Simulation summary

formula & space group & system & theory & result & experimental value \\
\hline
SbF3 & P4/nmm & no spin & r²SCAN+rVV10 & theoretical density 4.72 g/cc; E_coh 3.78 eV per atom & SbF3 (Ama2): cohesive energy = 3.66 eV per atom (heats of formation); SbF3 (orthorhombic, Ama2): density = 4.379 g/cm³ (294 K) \\
monoclinic Fe2MoO6 & P21/c, No. 14 & - & r²SCAN+U & theoretical density 4.44 g/cc; decomposition energy (negative if stable) 72 meV per atom & - \\